* aqueous half-reaction [Cu(C6H5O7)(H2O)3]⁻ + e⁻ ⇌ [Cu(C6H5O7)(H2O)]²⁻ + 2 H2O, ligand, in any protonation state: citrate: r2SCAN-D4/SMD//B3LYP-D4 with no outer waters and a literature proton hydration energy (remark: the same calculation in ωB97M-V/SMD missed its lab check; the method's mean absolute error on like measurements is 0.26 V) standard reduction potential vs. SHE -0.36 V